Calculated properties

| crystal | symmetry | experiment | theory | remark | largest atomic moment [μB] | magnetisation [T] | size of the spin polarisation at Fermi level [%] | lead of parallel spins over the best other order [meV per magnetic atom] |
|---|---|---|---|---|---|---|---|---|
| SmZn | Pm-3m | saturation moment per atom = 0.0275 μB (spontaneous magnetization, magnetic measurements) | r2SCAN meta-GGA | 4f moments left out; the magnetic order is undecided | 0.08 | 0.05 | 10 | 0.0 |
| Al1 Gd2 Ni2 | Immm | - | r²SCAN+rVV10 | the magnetic order is undecided | 7.13 | 0.00 | 0.00 | -4 |